Computed values

Q: What does r2SCAN meta-GGA give for one excess Os atom in tetragonal IrO<sub>2</sub> in P4<sub>2</sub>/mnm (on an Ir site, having kicked out the Ir atom)?
A: The Bader charge of Os is 1.93 e, the magnetic moment of Os is 0 μB, the relaxation volume is 15.0 Å³, the shortest Os-O distance is 1.88 Å and the shortest Os-Ir distance is 2.44 Å.

Q: What does r2SCAN meta-GGA give for one excess Os atom in hexagonal MoC in P-6m2 (on a Mo site, having kicked out the Mo atom)?
A: The Bader charge of Os is 0.42 e, the magnetic moment of Os is 0 μB, the relaxation volume is 18.3 Å³, the shortest Os-C distance is 2.02 Å and the shortest Os-Mo distance is 2.33 Å.

Task: estimate the r2SCAN meta-GGA result for Os on Si's site in TaSi2 in P6222.
Answer: Bader charge of Os -1.17 e, magnetic moment of Os 0 μB, relaxation volume 4.8 Å³, shortest Os-Si distance 2.52 Å and shortest Os-Ta distance 2.66 Å

Q: What does r2SCAN meta-GGA give for Os migration by the vacancy mechanism in NbC in Fm-3m (on Nb's site, paired with a vacancy of Nb)?
A: The Bader charge of Os (at the transition state) is 0.63 e, the magnetic moment of Os (at the transition state) is 0 μB, the relaxation volume (at the transition state) is 3.5 Å³ and the shortest Os-C distance (at the transition state) is 1.99 Å.

Task: estimate the r2SCAN meta-GGA result for an Os atom occupying a Si lattice site in cubic Mo<sub>3</sub>Si in Pm-3n.
Answer: Bader charge of Os -1.23 e, magnetic moment of Os 0 μB, relaxation volume 4.0 Å³ and shortest Os-Mo distance 2.75 Å

Task: estimate the r2SCAN meta-GGA result for an Os atom occupying a Ta lattice site in hexagonal Ta<sub>5</sub>N<sub>6</sub> in P6<sub>3</sub>/mcm (lowest-energy inequivalent site).
Answer: Bader charge of Os 1.09 e, magnetic moment of Os 0 μB, relaxation volume -0.4 Å³, shortest Os-N distance 2.15 Å and shortest Os-Ta distance 2.78 Å